First-principles data

- a shorted capacitor of polar (Pca21) Hf0.5Zr0.5O2 (001) between W(110) electrodes, 8 cation planes thick, ordered alloy, bcc W strained to fit the film, abrupt single-domain model, polarization counted from cubic fluorite, with 1/2 F added for each outermost cation at its top interface, polarized away from the top interface: r²SCAN+rVV10 (remark: not checked against measurements) electric field across the film thickness (negative when opposing the polarisation) 2.5 MV/cm